With transition-state theory on HSE06-D3(BJ)//r²SCAN+rVV10, we obtain for the reaction BuSH → SBu* + H* (by S-H scission; BuSH = butanethiol) on surface-hydroxylated (-111)-oriented monoclinic HfO2 carrying 2.3 terminally bound and 2.3 bridged OH per nm² (1.31 nm² cell, gas at 10 Pa) (remark: r2SCAN+rVV10 missed its lab check on sticking probabilities; the product can fall back, so it assumes a further step that takes 1 s; with estimated vibrations) a log10 of the net turnover frequency in s⁻¹ at 150 °C, neglecting competing reactions of -0.2, a log10 of the net turnover frequency in s⁻¹ at 250 °C, neglecting competing reactions of -1.8, a log10 of the net turnover frequency in s⁻¹ at 350 °C, neglecting competing reactions of -3.7 and a log10 of the net turnover frequency in s⁻¹ at 450 °C, neglecting competing reactions of -5.2. With transition-state theory on optB88-vdW//r²SCAN+rVV10, we obtain for the reaction Ru(tmm)(CO)3 → Ru(tmm)(CO)2* + CO (Ru(tmm)(CO)3 = tricarbonyl(trimethylenemethane)ruthenium) at a full inhibitor layer of pyridine (bound by pyridine → C5H4N* + H*; 2.0 per nm²) on native oxide of molybdenum, modeled as amorphous MoO3 with 4.1 OH per nm² (1.46 nm² cell, gas at 10 Pa) (remark: not checked against measurements; a structure isn't fully relaxed; its electronic state is in doubt; one patch of a glass that a learned potential made; with estimated vibrations) a log10 of the net turnover frequency in s⁻¹ at 150 °C, neglecting competing reactions of -7.3, a log10 of the net turnover frequency in s⁻¹ at 250 °C, neglecting competing reactions of -5.8 and a log10 of the net turnover frequency in s⁻¹ at 350 °C, neglecting competing reactions of -4.8. With transition-state theory on r²SCAN+rVV10, we obtain for the reaction [C4H9S]* + Hf(OiPr)4 → OiPr* + [C4H9S]Hf(OiPr)3 (Hf(OiPr)4 = tetraisopropoxohafnium) at a full inhibitor layer of butanethiol (bound by BuSH → C4H9S* + ½ H2; 6.1 per nm²), less one molecule per cell, on bare W(110) surface (1.48 nm² cell, gas at 10 Pa) (remark: not checked against measurements; from a constrained structure, not a true saddle; the final products' energy is unknown; the reference layer relaxed to a lower form; with estimated vibrations) a log10 of the net turnover frequency in s⁻¹ at 150 °C, neglecting competing reactions of -77.0, a log10 of the net turnover frequency in s⁻¹ at 250 °C, neglecting competing reactions of -63.4 and a log10 of the net turnover frequency in s⁻¹ at 350 °C, neglecting competing reactions of -54.1. Calculations on the reaction [C8H17S]* + Ru(tmm)(CO)3 → [C8H17S]Ru(tmm)(CO)2* + CO (Ru(tmm)(CO)3 = tricarbonyl(trimethylenemethane)ruthenium) at a full inhibitor layer of 1-octanethiol (bound by OctSH → C8H17S* + ½ H2; 5.7 per nm²) on bare Ru(0001) surface (1.57 nm² cell, gas at 10 Pa) with transition-state theory on optB88-vdW//r²SCAN+rVV10 (remark: not checked against measurements; from a constrained structure, not a true saddle; the final products' energy is unknown; with estimated vibrations) yield a log10 of the net turnover frequency in s⁻¹ at 150 °C, neglecting competing reactions of -43.0, a log10 of the net turnover frequency in s⁻¹ at 250 °C, neglecting competing reactions of -35.1 and a log10 of the net turnover frequency in s⁻¹ at 350 °C, neglecting competing reactions of -29.6. Calculations on the reaction Ru(tmm)(CO)3 → Ru(tmm)(CO)2* + CO (Ru(tmm)(CO)3 = tricarbonyl(trimethylenemethane)ruthenium) at a full inhibitor layer of (dimethylamino)trimethylsilane (bound by SiMe3(NMe2) → SiC3H9* + C2H6N*; 0.7 per nm²) on dried amorphous SiO2 surface exposing strained Si sites (free OH density 1.4 nm⁻²) (1.45 nm² cell, gas at 10 Pa) with transition-state theory on r²SCAN+rVV10 (remark: not checked against measurements; one patch of a glass that a learned potential made; the slab has a lower form; with estimated vibrations) yield a log10 of the net turnover frequency in s⁻¹ at 150 °C, neglecting competing reactions of -12.0, a log10 of the net turnover frequency in s⁻¹ at 250 °C, neglecting competing reactions of -9.9 and a log10 of the net turnover frequency in s⁻¹ at 350 °C, neglecting competing reactions of -8.5. Calculations on the reaction [C5H14NSi]* + Ta(NtBu)(NMe2)3 → NMe2* + [C5H14NSi]Ta(NtBu)(NMe2)2* (Ta(NtBu)(NMe2)3 = (tert-butylimido)tris(dimethylamido)tantalum) at a full inhibitor layer of (dimethylamino)trimethylsilane (bound by SiMe3(NMe2) → SiC5H14N* + ½ H2; 2.0 per nm²) on bare Mo(110) surface (1.54 nm² cell, gas at 10 Pa) with transition-state theory on r²SCAN+rVV10 (remark: not checked against measurements; an unconfirmed saddle; the product can fall back, so it assumes a further step that takes 1 s; with estimated vibrations) yield a log10 of the net turnover frequency in s⁻¹ at 150 °C, neglecting competing reactions of -23.6, a log10 of the net turnover frequency in s⁻¹ at 250 °C, neglecting competing reactions of -20.4 and a log10 of the net turnover frequency in s⁻¹ at 350 °C, neglecting competing reactions of -19.2. With transition-state theory on rev-vdW-DF2//r²SCAN+rVV10, we obtain for the reaction [C6H5N]H* + Hf(NMe2)4 → [C6H5N]Hf(NMe2)3* + HNMe2 (Hf(NMe2)4 = tetrakis(dimethylamido)hafnium) at a full inhibitor layer of aniline (bound by aniline → C6H6N* + ½ H2; 3.4 per nm²) on bare WC(0001), W termination (0.88 nm² cell, gas at 10 Pa) (remark: not checked against measurements; crowded by its periodic images; the layer has a lower form; with estimated vibrations) a log10 of the net turnover frequency in s⁻¹ at 150 °C, neglecting competing reactions of 0.3, a log10 of the net turnover frequency in s⁻¹ at 250 °C, neglecting competing reactions of -1.1 and a log10 of the net turnover frequency in s⁻¹ at 350 °C, neglecting competing reactions of -2.0. With transition-state theory on r²SCAN+rVV10, we obtain for the reaction Ru(dmpd)* + H2 → RuH(dmpd)* + H* (with that H on an atom that held the fragment) on amorphous WO3 with 4.1 OH per nm² (a model of tungsten's native oxide), carrying the product of O-H* + Ru(dmpd)2 → O-Ru(dmpd)* + Hdmpd (1.46 nm² cell, gas at 10 Pa) (remark: not checked against measurements; an unconfirmed saddle; one patch of a glass that a learned potential made; the path was followed in a higher electronic state; the precursor's own reaction is doubtful; the product can fall back, so it assumes a further step that takes 1 s; with estimated vibrations) a log10 of the net turnover frequency in s⁻¹ at 150 °C, neglecting competing reactions of -17.2, a log10 of the net turnover frequency in s⁻¹ at 250 °C, neglecting competing reactions of -15.9, a log10 of the net turnover frequency in s⁻¹ at 350 °C, neglecting competing reactions of -15.1 and a log10 of the net turnover frequency in s⁻¹ at 450 °C, neglecting competing reactions of -14.4.